Crystal & System & Functional & Remark & Adsorption energy for molecular (undissociated) adsorption, negative if favourable [eV] \\
\hline
a-SiO₂ with an OH site density of 4.1 sites/nm² & (cyclopentadienyl)tris(dimethylamido)hafnium adsorbed on a full inhibitor layer of trimethoxy(phenyl)silane (bound by SiPh(OMe)3 + H* → SiC8H11O2* + CH4O; 2.1 per nm²), 1.45 nm² supercell & rev-vdW-DF2//r2SCAN+rVV10 & not checked against measurements; one patch of a glass that a learned potential made; the slab has a lower form & -0.68 \\
bare Ru(0001) & tricarbonyl(2,3-dimethylbutadiene)ruthenium adsorbed on a full inhibitor layer of bis(dimethylamino)dimethylsilane (bound by SiMe2(NMe2)2 → SiC6H17N2* + ½ H2; 1.9 per nm²), 1.57 nm² cell & optB88-vdW//r2SCAN+rVV10 & not checked against measurements & -0.69 \\
clean W(110) & Mo(C6H6)2 adsorbed on a full inhibitor layer of bis(dimethylamino)dimethylsilane (bound by SiMe2(NMe2)2 → SiC4H12N* + C2H6N*; 1.3 per nm²), 1.48 nm² supercell & rev-vdW-DF2//r2SCAN+rVV10 & not checked against measurements; a structure isn't fully relaxed & -0.50 \\
amorphous Si₃N₄ surface with 4.3 NH₂ nm⁻² and 4.3 NH nm⁻² & dichlorobis(cyclopentadienyl)hafnium adsorbed on a full inhibitor layer of acetylacetone (enol) (bound by Hacac + NH2* → C5H7O2* + NH3; 3.4 per nm²), less one molecule per cell,, 1.16 nm² supercell & ωB97M-V//r2SCAN+rVV10 & not checked against measurements; one patch of a glass that a learned potential made; the slab has a lower form & -1.11 \\
amorphous HfO2 with 6.7 OH per nm² & diethyl sulfide adsorbed, 1.19 nm² cell & HSE06-D3(BJ)//r2SCAN+rVV10 & not checked against measurements; one patch of a glass that a learned potential made & -1.37 \\
TiN(111) ending in a complete oxygen layer at the would-be nitrogen sites, with every third O atom bonded to H & pentakis(dimethylamido)tantalum adsorbed, 0.93 nm² supercell & r2SCAN+rVV10 & not checked against measurements & -1.12 \\
H-terminated Si(100)-(2×1), one H per surface dimer atom & PH3 adsorbed, 1.18 nm² supercell & ωB97M-V//r2SCAN+rVV10 & not checked against measurements & -0.28 \\
bare Cu(111) & isopropoxodimethylaluminium adsorbed on a full inhibitor layer of butanethiol (bound by BuSH → C4H9S* + ½ H2; 6.1 per nm²), 1.48 nm² cell & optB88-vdW//r2SCAN+rVV10 & not checked against measurements & -0.54 \\
a-Al₂O₃ with an OH site density of 7.2 sites/nm² & trimethylaluminium adsorbed on a full inhibitor layer of (dimethylamino)trimethylsilane (bound by SiMe3(NMe2) + H* → SiC3H9* + C2H7N; 2.7 per nm²), 1.11 nm² supercell & rev-vdW-DF2//r2SCAN+rVV10 & not checked against measurements; one patch of a glass that a learned potential made; the slab has a lower form & -0.65 \\